We ran LDA on tetragonal IrCo (space group P4/mmm) (remark: doubtful: it includes the strain energy of another functional's geometry) and found that its alloy formation energy referenced to the Fm3̄m phases of iridium and cobalt is 13.79 meV atom⁻¹.
We ran PBE on the (100) surface of YSc5N6 (space group C2/m) (13.8 Å film) and found that its average nearest-neighbor distance is 2.241 Å, its film thickness measured between the outermost atomic centers is 11.51 Å and its shortest nearest-neighbor distance is 2.191 Å.
When Sn7C (space group P-43m) is calculated with r2SCAN+rVV10, the mean density of states in a window of roughly ±0.4 eV centred on EF is 0.288 states/eV per atom.
We ran PBEsol on Pt replacing Pd (Pt_Pd) in hexagonal PdCo₃ (space group P6̄m2) (x_Pt = 25%) and found that its mean density of states in a window of roughly ±0.4 eV centred on EF is 0.983 states/eV per atom, its spin polarization P close to the Fermi level is -58.61 %, its net magnetic moment of the simulation cell (spin only) is 21.3 μ_B and its largest on-site spin moment is 1.749 μ_B.